With GAM, we obtain for MgSnSSe (No. 12) an E$_{f}$ of -0.51 eV/atom.